crystal, system, method, remark, CTL (-1/-2) relative to the m-HfO2 VBM [eV]
Hf on Si's site near the interface of monoclinic HfO2(001) on amorphous SiO2, "d = 1.6 Å from interface 2 into a-SiO2, local coordination 4 × O", TASK, one site in one model; one charge is only metastable; includes a wider rearrangement of the stack; not converged with the cell's size; the same calculation in HSE06 missed its lab check, 5.59